Calculated properties

[DFT (r2SCAN)] a-InGaZnO4 (cooling rate 270 K/ps), O atom (bonded to 1 In and 2 Ga; 2.20 Å from the defect) at an O vacancy (charge +2; the missing O was bonded to 2 In and 1 Zn; nearest metals Zn at 2.0 Å, In at 2.0 Å, In at 2.6 Å, Ga at 3.1 Å and Ga at 3.2 Å) (remark: such values missed their lab check; a learned potential made the glass): electric quadrupole coupling constant C_Q of the O-17 nucleus = 5.29 MHz, electric field gradient asymmetry parameter = 0.46